| crystal | symmetry | system | method | remark | result |
|---|---|---|---|---|---|
| interstitial Y atom in OSG (SiCOH) with two methyl groups per three Si atoms | - | charge 0, mean over cells' lowest sites | r²SCAN | this method missed its lab check; the glass is a bond-switching model | distance from Y to its nearest atom 2.09 Å |
| interstitial Y atom in amorphous hydrogenated silicon nitride, a-SiN:H, containing 20 at.% H | - | charge +2, mean over cells' lowest sites | r²SCAN | this method missed its lab check; the glass is a bond-switching model; charge or spin leaves the guest in some cells | distance from Y to its nearest atom 2.30 Å |
| Y interstitial in a-Si$_3$N$_4$ | - | charge +2, mean over cells' lowest sites | r²SCAN | this method missed its lab check; a learned potential made the glass; the guest binds to a flaw of the glass in some cells; charge or spin leaves the guest in some cells; an electronic state is unsure | distance from Y to its nearest atom 2.23 Å |
| W | Im-3m | Y on W's site at the 1/2⟨111⟩ edge dislocation, Burgers vector 1/2⟨111⟩, line along ⟨112⟩, glide plane (110), one defect per 7.7 Å of line | PBEsol | - | distance from Y to its nearest atom (in the bulk) 2.79 Å; Löwdin charge of Y (in the bulk) -0.44 e |
| Y interstitial in a-Si$_4$O$_5$N$_2$ | - | charge +1, mean over cells' lowest sites | r²SCAN | this method missed its lab check; a learned potential made the glass | distance from Y to its nearest atom 2.04 Å |
| Cu | Fm-3m | Y on Cu's site at the 1/2⟨110⟩ 60° dislocation, Burgers vector 1/2⟨110⟩, line along ⟨110⟩, glide plane (111), one defect per 7.6 Å of line | PBEsol | - | distance from Y to its nearest atom (at the core) 2.61 Å; Löwdin charge of Y (at the core) -0.71 e; distance of its best site from the core's centre 3.4 Å; excess Voronoi volume of its best site in the clean core 5.9 % |
| single Y atom inserted into an amorphous SiCN:H network with 39 at.% H | - | charge +1, mean over cells' lowest sites | r²SCAN | this method missed its lab check; the glass is a bond-switching model | distance from Y to its nearest atom 2.11 Å |